Simulation summary

MgO (Fm-3m), B on Mg's site next to a vacancy of O, charge +2, spin 1/2, about Cs symmetry, nucleus: Mg with 5 O at 2.03 to 2.10 Å, with the most spin by HSE06 (remark: the isotropic part lacks core polarization) -> isotropic hyperfine constant a(²⁵Mg) -18.3 MHz, anisotropic ²⁵Mg hyperfine coupling constant b (A∥ = a + 2b) -1.90 MHz